First-principles data

According to DFT (PBEsol), a nitrogen-on-sulfur substitution (N(S)) in Pb2SnSTe2 (space group P-3m1) (1 in 4) has a substitution energy E_sub of 3.15 eV.
According to SevenNet-l3i5 (machine-learned potential), a tin-on-indium substitution (Sn(In)) in InGa2AlAs4 (space group P-42m) (1 in 4) has a substitution energy E_sub of 0.45 eV.
According to HSE06 hybrid DFT, Sb substituting for Bi in Ba2BiNbO6 (space group C2/m) (1 in 4) (remark: doubtful: it includes the strain energy of another functional's geometry) has a substitution energy E_sub of -0.41 eV.
At the r2SCAN meta-GGA level, a lead-on-germanium substitution (Pb(Ge)) in TiIrGe (space group P-62c) (1 in 12) shows a substitution energy E_sub of 1.62 eV.
According to DFT (PBEsol), an oxygen-on-boron substitution (O(B)) in NbB2 (space group P-3m1) (1 in 36) has a substitution energy E_sub of 1.07 eV.
At the BLYP level, an indium-on-palladium substitution (In(Pd)) in CaPdRuGe2 (space group I-4m2) (1 in 5) (remark: doubtful: it includes the strain energy of another functional's geometry) shows a substitution energy E_sub of 2.46 eV.
At the MACE-MPA-0 (machine-learned potential) level, N substituting for C (next to 3 Hf and 3 Zr) in Hf2Zr2C3 (space group P-1) (1 in 12) shows a substitution energy E_sub of -1.72 eV.
According to MACE-MPA-0 (machine-learned potential), Ga substituting for As in Pd7InSb2As2 (space group C2/m) (1 in 8) has a substitution energy E_sub of 0.17 eV.